Calculated properties

Compound & Symmetry & Case & Functional & Remark & Computed E_g^dir [eV] \\
\hline
C9H5N & P-1 & biaxially strained by +1.5% in the (001) plane, cell otherwise fixed & HSE06+D3(BJ) & doubtful: a control may not isolate what it is meant to, or may not be quite as described & 3.952 \\
In2Zn2O5 & P-3m1 & - & evGW0@r²SCAN & - & 2.543 \\
C10H10Br4N2Pt & C2/m & applied [001]–[010] shear of +3% & RS-DDH+SOC & - & 2.372 \\
TiP2O6F2 & P-3m1 & - & DD-RSH-CAM & - & 6.306 \\